DFT results

According to r2SCAN+rVV10, amorphous (Ta$_{2}$O$_{5}$)$_{0.59}$(Al$_{2}$O$_{3}$)$_{0.41}$ (remark: a learned potential made the glass; this method failed its lab check; its conductivities tend to be low) has a diffuson thermal conductivity (Allen-Feldman) at 300 K of 0.722 W/m·K and a D$_{th}$ at 300 K of 0.322 mm²/s. At the r2SCAN+rVV10 level, amorphous In$_{6}$Ge$_{23}$Sb$_{22}$Se$_{49}$ (remark: a learned potential made the glass) shows a volumetric mass density of 5.20 g cm⁻³. According to r²SCAN, amorphous Co$_{59}$Sc$_{6}$B$_{35}$ (remark: a learned potential made the glass) has a harmonic heat capacity at 100 K of 0.219 kJ/(kg K), a harmonic heat capacity at 150 K of 0.327 kJ/(kg K), a harmonic heat capacity at 200 K of 0.400 kJ/(kg K), a harmonic heat capacity at 250 K of 0.450 kJ/(kg K), a harmonic heat capacity at 300 K of 0.486 kJ/(kg K) and a harmonic heat capacity at 400 K of 0.529 kJ/(kg K). At the r²SCAN level, amorphous (Al$_{2}$O$_{3}$)$_{0.487}$(B$_{2}$O$_{3}$)$_{0.252}$(CaO)$_{0.261}$ (remark: a learned potential made the glass) shows a static relative permittivity ε$_{r}$ of 7.810. At the r2SCAN with HSE06's shift level, amorphous Ge$_{25}$Se$_{70}$S$_{5}$ (remark: a learned potential made the glass; this method failed a lab check: Tauc gap, between like materials) shows a computed band gap energy by the Tauc method of 1.851 eV. According to r²SCAN, amorphous (ZrO$_{2}$)$_{0.864}$(Y$_{2}$O$_{3}$)$_{0.136}$ (remark: a learned potential made the glass) has a static relative permittivity ε$_{r}$ of 21.505. According to r²SCAN, amorphous Al$_{0.77}$La$_{0.23}$O$_{1.147}$N$_{0.235}$ (remark: a learned potential made the glass) has a static relative permittivity ε$_{r}$ of 12.184. At the r2SCAN+rVV10 level, amorphous As39Ge9Se52 (remark: a learned potential made the glass) shows a harmonic heat capacity at 100 K of 0.222 kJ/(kg K), a harmonic heat capacity at 150 K of 0.267 kJ/(kg K), a harmonic heat capacity at 200 K of 0.289 kJ/(kg K), a harmonic heat capacity at 250 K of 0.301 kJ/(kg K), a harmonic heat capacity at 300 K of 0.308 kJ/(kg K) and a harmonic heat capacity at 400 K of 0.315 kJ/(kg K).